First-principles data

Within r2SCAN, Ti substituting for Ga at the As core of a 30° Shockley partial in AsGa [F-43m, no. 216] (Burgers vector 1/6⟨112⟩, line along ⟨110⟩, glide plane (111), core structure: glide set, with its core atoms paired along the line, one defect per 16.0 Å of line) is found to have a distance from Ti to its nearest atom (at the core, charge -2) of 2.54 Å, a Löwdin charge of Ti (at the core, charge -2) of 0.91 e, a Hirshfeld moment of Ti (at the core, charge -2) of 0.86 μB, a distance of its best site from the core's centre (charge -2) of 1.9 Å and an excess Voronoi volume of its best site in the clean core (charge -2) of 8.0 %.